Calculated properties

silver tantalum selenide (Ag3TaSe4) [P-43m] / r²SCAN / minimum optical phonon frequency ω_min at the Γ point (imaginary modes negative): 35.71 cm-1 / orientation-averaged phonon thermal conductivity at room temperature: 1.927 W/m-K / directionally averaged lattice thermal conductivity at room temperature without isotope scattering: 1.934 W/m-K
ZrWSi [Pnma] / PBEsol / heat of formation: -0.70 eV/atom
hafnium tungsten boride (HfW3B4) [Pmm2] / PET-OMAD-S (machine-learned potential) / bulk modulus B0: 276 GPa
V3W5 intermetallic [Im-3m] / LDA / calculated band-gap energy: 0.00 eV
barium strontium mercury arsenide (BaSrHgAs2) [Cmc21] / r²SCAN / D_calc: 6.262 g/cc / ⟨dNN⟩: 2.935 angstrom / a-axis length: 4.544 angstrom / unit cell dimension b: 17.65 angstrom / c lattice constant: 7.608 angstrom / avg. 1NN shell distance (As site): 3.087 angstrom
potassium cadmium phosphide (KCdP) [P4/nmm] / PBEsol / elastic modulus C33: 48.36 GPa / elastic modulus C44: 14.91 GPa / Hill-averaged Poisson ratio: 0.254 / speed of sound (longitudinal, polycrystalline): 3.834 km s⁻¹ / transverse sound velocity vt of the polycrystalline aggregate: 2.203 km s⁻¹ / Debye temperature (elastic): 249.0 K
Au2SnCuIn2 intermetallic [C2] / LDA / DOS within ~0.2 eV of EF: 0.360 states/eV per atom
CdAt2 [R-3m] / r2SCAN+D3(BJ) / heat of formation: -0.79 eV/atom